First-principles data

r2SCAN+U gives Cu3LaO12Ti4 in Im-3 a La 5d PDOS at EF (states/eV/La atom) of 0.022, a La 4f PDOS at EF (states/eV/La atom) of 0.006, a Cu 3d PDOS at EF (states/eV/Cu atom) of 1.15, a Ti 3d PDOS at EF (states/eV/Ti atom) of 0.34 and an O 2p PDOS at EF (states/eV/O atom) of 0.079.
r²SCAN gives FeHf6Sb2 in P-62m a Hf 5d PDOS at EF (states/eV/Hf atom) of 0.61, a Fe 3d PDOS at EF (states/eV/Fe atom) of 0.75, a Sb 5s PDOS at EF (states/eV/Sb atom) of 0.004 and a Sb 5p PDOS at EF (states/eV/Sb atom) of 0.049.
r²SCAN gives GaIr2Zr in I4/mmm an Ir 5d PDOS at EF (states/eV/Ir atom) of 0.20, a Zr 4d PDOS at EF (states/eV/Zr atom) of 0.22, a Ga 4s PDOS at EF (states/eV/Ga atom) of 0.025 and a Ga 4p PDOS at EF (states/eV/Ga atom) of 0.17.
r²SCAN predicts that Ru2Sc4Zn in R-3m has a Sc 3d PDOS at EF (states/eV/Sc atom) of 0.75, a Ru 4d PDOS at EF (states/eV/Ru atom) of 0.33 and a Zn 3d PDOS at EF (states/eV/Zn atom) of 0.006.
r²SCAN predicts that BaHg4K in Imm2 has a Ba 5d PDOS at EF (states/eV/Ba atom) of 1.35 and a Hg 5d PDOS at EF (states/eV/Hg atom) of 0.008.
r2SCAN+rVV10 gives La4S2SbSi in P2/m a La 5d PDOS at EF (states/eV/La atom) of 0.42, a La 4f PDOS at EF (states/eV/La atom) of 0.065, a Si 3p PDOS at EF (states/eV/Si atom) of 0.16, a Sb 5s PDOS at EF (states/eV/Sb atom) of 0.001, a Sb 5p PDOS at EF (states/eV/Sb atom) of 0.087 and a S 3p PDOS at EF (states/eV/S atom) of 0.046.
r²SCAN gives AuCuMg2Sb2 in Pm a Cu 3d PDOS at EF (states/eV/Cu atom) of 0.035, an Au 5d PDOS at EF (states/eV/Au atom) of 0.030, a Sb 5s PDOS at EF (states/eV/Sb atom) of 0.016 and a Sb 5p PDOS at EF (states/eV/Sb atom) of 0.084.
r²SCAN predicts that LaPt4Zn in P-6m2 has a La 5d PDOS at EF (states/eV/La atom) of 0.43, a La 4f PDOS at EF (states/eV/La atom) of 0.069, a Pt 5d PDOS at EF (states/eV/Pt atom) of 0.57 and a Zn 3d PDOS at EF (states/eV/Zn atom) of 0.011.
r²SCAN gives Sc2Si2W in P4/mbm a Sc 3d PDOS at EF (states/eV/Sc atom) of 0.51, a W 5d PDOS at EF (states/eV/W atom) of 1.03 and a Si 3p PDOS at EF (states/eV/Si atom) of 0.11.
r²SCAN predicts that AgAu4Ta in P4/mmm has a Ta 5d PDOS at EF (states/eV/Ta atom) of 1.07, an Ag 4d PDOS at EF (states/eV/Ag atom) of 0.040 and an Au 5d PDOS at EF (states/eV/Au atom) of 0.11.
r²SCAN gives ScMg2In in Cmcm a Sc 3d PDOS at EF (states/eV/Sc atom) of 1.01, an In 5s PDOS at EF (states/eV/In atom) of 0.014 and an In 5p PDOS at EF (states/eV/In atom) of 0.29.
r2SCAN+rVV10 gives Ca5Sb2 in C2/c a Ca 3d PDOS at EF (states/eV/Ca atom) of 0.42, a Sb 5s PDOS at EF (states/eV/Sb atom) of 0.006 and a Sb 5p PDOS at EF (states/eV/Sb atom) of 0.080.
r²SCAN predicts that CaIn2Sc in Fm-3m has a Ca 3d PDOS at EF (states/eV/Ca atom) of 0.35, a Sc 3d PDOS at EF (states/eV/Sc atom) of 0.95, an In 5s PDOS at EF (states/eV/In atom) of 0.028 and an In 5p PDOS at EF (states/eV/In atom) of 0.29.
r²SCAN predicts that In7Bi in I4/mmm has an In 5s PDOS at EF (states/eV/In atom) of 0.12, an In 5p PDOS at EF (states/eV/In atom) of 0.28, a Bi 6s PDOS at EF (states/eV/Bi atom) of 0.043 and a Bi 6p PDOS at EF (states/eV/Bi atom) of 0.47.
r²SCAN gives Cu2AuSi in Pmmm a Cu 3d PDOS at EF (states/eV/Cu atom) of 0.10, an Au 5d PDOS at EF (states/eV/Au atom) of 0.075 and a Si 3p PDOS at EF (states/eV/Si atom) of 0.37.
r2SCAN+rVV10 predicts that Bi12Ir4Sr in Im-3 has a Sr 4d PDOS at EF (states/eV/Sr atom) of 0.15, an Ir 5d PDOS at EF (states/eV/Ir atom) of 0.43, a Bi 6s PDOS at EF (states/eV/Bi atom) of 0.056 and a Bi 6p PDOS at EF (states/eV/Bi atom) of 0.20.
r²SCAN gives AgIn3Y in I4mm an Y 4d PDOS at EF (states/eV/Y atom) of 0.49, an Ag 4d PDOS at EF (states/eV/Ag atom) of 0.027, an In 5s PDOS at EF (states/eV/In atom) of 0.018 and an In 5p PDOS at EF (states/eV/In atom) of 0.13.
r2SCAN+U gives Ca2Mn9O13 in P-1 a Ca 3d PDOS at EF (states/eV/Ca atom) of 0.019, a Mn 3d PDOS at EF (states/eV/Mn atom) of 0.15 and an O 2p PDOS at EF (states/eV/O atom) of 0.091.
r2SCAN+rVV10 gives Ba4PtSBr2 in P2/m a Ba 5d PDOS at EF (states/eV/Ba atom) of 0.57, a Pt 5d PDOS at EF (states/eV/Pt atom) of 0.050, a S 3p PDOS at EF (states/eV/S atom) of 0.041 and a Br 4p PDOS at EF (states/eV/Br atom) of 0.030.
r2SCAN+rVV10 gives Ba3Mg2P4 in C2/m a Ba 5d PDOS at EF (states/eV/Ba atom) of 0.018 and a P 3p PDOS at EF (states/eV/P atom) of 0.021.
r²SCAN predicts that Ir7Si in Fm-3m has an Ir 5d PDOS at EF (states/eV/Ir atom) of 0.57 and a Si 3p PDOS at EF (states/eV/Si atom) of 0.038.
r²SCAN predicts that CGe2Pu2Tc2 in C2/m has a Pu 6d PDOS at EF (states/eV/Pu atom) of 0.36, a Pu 5f PDOS at EF (states/eV/Pu atom) of 1.38, a Tc 4d PDOS at EF (states/eV/Tc atom) of 0.73, a Ge 4s PDOS at EF (states/eV/Ge atom) of 0.015, a Ge 4p PDOS at EF (states/eV/Ge atom) of 0.14 and a C 2p PDOS at EF (states/eV/C atom) of 0.084.
r²SCAN predicts that Al3Ca2MgZn4 in P-4m2 has a Ca 3d PDOS at EF (states/eV/Ca atom) of 0.49, a Zn 3d PDOS at EF (states/eV/Zn atom) of 0.012 and an Al 3p PDOS at EF (states/eV/Al atom) of 0.61.
r²SCAN predicts that Sb2ZnZr5 in I4/mcm has a Zr 4d PDOS at EF (states/eV/Zr atom) of 0.83, a Zn 3d PDOS at EF (states/eV/Zn atom) of 0.022, a Sb 5s PDOS at EF (states/eV/Sb atom) of 0.008 and a Sb 5p PDOS at EF (states/eV/Sb atom) of 0.071.
r²SCAN gives Al2CrCu in P4/mmm a Cr 3d PDOS at EF (states/eV/Cr atom) of 1.06, a Cu 3d PDOS at EF (states/eV/Cu atom) of 0.12 and an Al 3p PDOS at EF (states/eV/Al atom) of 0.21.
r²SCAN gives AgSe8V4 in C2/m an Ag 4d PDOS at EF (states/eV/Ag atom) of 0.19, a V 3d PDOS at EF (states/eV/V atom) of 0.32 and a Se 4p PDOS at EF (states/eV/Se atom) of 0.23.
r²SCAN predicts that CCoHf in P-62m has a Hf 5d PDOS at EF (states/eV/Hf atom) of 0.22, a Co 3d PDOS at EF (states/eV/Co atom) of 0.27 and a C 2p PDOS at EF (states/eV/C atom) of 0.089.
r²SCAN predicts that GaGeMo in P3_212 has a Mo 4d PDOS at EF (states/eV/Mo atom) of 1.49, a Ga 4s PDOS at EF (states/eV/Ga atom) of 0.029, a Ga 4p PDOS at EF (states/eV/Ga atom) of 0.15, a Ge 4s PDOS at EF (states/eV/Ge atom) of 0.029 and a Ge 4p PDOS at EF (states/eV/Ge atom) of 0.12.
r²SCAN gives Ca3Ga4Ge4 in C2/m a Ca 3d PDOS at EF (states/eV/Ca atom) of 0.24, a Ga 4s PDOS at EF (states/eV/Ga atom) of 0.065, a Ga 4p PDOS at EF (states/eV/Ga atom) of 0.20, a Ge 4s PDOS at EF (states/eV/Ge atom) of 0.021 and a Ge 4p PDOS at EF (states/eV/Ge atom) of 0.18.
r²SCAN gives Al12LaO19 in P6_3mc a La 5d PDOS at EF (states/eV/La atom) of 0.54, a La 4f PDOS at EF (states/eV/La atom) of 1.68, an Al 3p PDOS at EF (states/eV/Al atom) of 0.023 and an O 2p PDOS at EF (states/eV/O atom) of 0.013.
r²SCAN gives C2LaMn in Amm2 a La 5d PDOS at EF (states/eV/La atom) of 0.32, a La 4f PDOS at EF (states/eV/La atom) of 0.040, a Mn 3d PDOS at EF (states/eV/Mn atom) of 0.28 and a C 2p PDOS at EF (states/eV/C atom) of 0.088.
r²SCAN predicts that Ag2La2Pt15 in R-3m has a La 5d PDOS at EF (states/eV/La atom) of 0.21, a La 4f PDOS at EF (states/eV/La atom) of 0.052, a Pt 5d PDOS at EF (states/eV/Pt atom) of 0.70 and an Ag 4d PDOS at EF (states/eV/Ag atom) of 0.062.